{"compound": "lithium boride LiB", "space_group": "P63/mmc", "method": "r2SCAN+rVV10", "density [g/cm³]": 1.37, "energy above competing phases [meV/atom]": 21, "cohesive energy [eV/atom]": 4.16, "states at Fermi level [per eV per atom]": 0.17}
{"compound": "neodymium protactinium oxide NdPa2O6", "space_group": "P-3m1", "method": "r2SCAN", "energy of formation [eV/atom]": -3.9}
{"compound": "Hf5BSb3", "space_group": "P63/mcm", "method": "r2SCAN", "volume [Å³/atom]": 19}
{"compound": "ordered Ge0.5Si0.5", "space_group": "P21", "method": "the study of doping limits (r2SCAN, against HSE06's band edges)", "n-type doping limit below the conduction-band bottom [eV]": -0.61, "p-type doping limit above the valence-band top [eV]": -1.55}